Simulation summary

orthorhombic ordered Nb0.5Ta0.5N (Pmm2, orthorhombic) was studied in r²SCAN, where its ρ equals 11.56 g/cm3 and its mean nearest-neighbour (NN) spacing equals 2.220 Å.
Fe3Li (Pm-3m) was studied in PBEsol, where its single-crystal elastic constant C12 equals 133.7 GPa, its single-crystal elastic constant C44 equals 119.6 GPa, its maximum local spin moment equals 1.935 μ_B and its Poisson's ratio (Hill) equals 0.320.
Within PBE+D3(BJ), an isolated sheet of magnesium lead oxide (MgPb2O3) is found to have a CBM depth below vacuum of 1.82 eV.
CuBiCl4 (R-3m) was studied in PET-MAD-S 1.6 (machine-learned potential), where its single-crystal elastic constant C11 equals 37.10 GPa, its single-crystal elastic constant C12 equals 28.13 GPa, its single-crystal elastic constant C13 equals 27.09 GPa, its single-crystal elastic constant C33 equals 32.98 GPa and its single-crystal elastic constant C44 equals 12.62 GPa.
Within PBEsol, Hf2Au3Ga3 (Amm2) (-1.6% uniaxial strain along [001]) is found to have a D(E) averaged from about 0.2 eV below to about 0.2 eV above EF of 0.503 states/eV per atom, a ΔE vs. the undeformed cell of 1.536 meV/atom and a uniaxial stress (tension positive) of -1.702 GPa.
Within PBE, orthorhombic GaPO4 (gallium orthophosphate) (Pmc2_1, orthorhombic) is found to have a formation energy from the elements of -1.72 eV/atom. In experiments on GaPO4 (trigonal, P3121), the formation enthalpy is -1413 kJ/mol.
An isolated sheet of ZrSe2 (zirconium diselenide) (using the SnSe2 cell parameters) was studied in PBE, where its mean nearest-neighbour (NN) spacing equals 2.720 Å, its thickness excluding van der Waals radii equals 3.104 Å and its Zr-site bond length averaged over the 6 nearest neighbours equals 2.720 Å.
rhombohedral ordered In0.5Al0.5P0.5Sb0.5 (R3m, rhombohedral) ((0001) in-plane biaxial strain of +2%) was studied in SevenNet-l3i5 (machine-learned potential), where its ΔE vs. the undeformed cell equals 6.756 meV/atom and its average in-plane stress (tensile positive) equals 1.862 GPa.